## Si (space group P21/m, #11), neutral lattice vacancy (site 1 of 9), calculated in a cell of 36 atoms
r2SCAN+rVV10 results
remark: doubtful: the cell, or its vacuum, may be too small for this result
calculated widest gap near the Fermi level: 0.895 eV
calculated gap between filled and empty levels: 0.895 eV
measured: undoped Si (crystalline, Fd-3m): band gap 1.1 eV

## Hf4 S4 Se1 Te3 (space group P3m1, #156), S-site Br (site 2 of 4), 1/12 substitution
DFT (LDA) results
remark: doubtful: it includes the strain energy of another functional's geometry
substitution energy: 0.06 eV

## MgMnPd6 (space group I4mm), (100) surface, 7.8 Å film
DFT-r2SCAN results
work function: 4.62 eV

## Al1 Ir1 U1 (space group P-62m, #189), (10-10) surface, 5.9 Å thick film
DFT-PBEsol results
work function: 3.08 eV

## Al2 Ga1 N3 (space group I-4m2, #119), (100) surface, 7.8 Å thick film
TM results
remark: doubtful: it includes the strain energy of another functional's geometry
surface energy: 2.40 J/m2

## Cd3 Pb1 S4 (space group Cm, #8)
DFT-PBEsol results
energy of formation: -0.54 eV/atom

## Cd3 S2 Te1 (space group Imm2, #44), (100) surface, 8.5 Å thick film
HISS+SOC results
ionization energy: 6.49 eV

## Li2 O1 (space group P42/mnm, #136)
r2SCAN+D4 results
energy of formation: -1.93 eV/atom
measured: Li2 O1 (anti-CaF2 type, Fm-3m): formation enthalpy -599.1 kJ/mol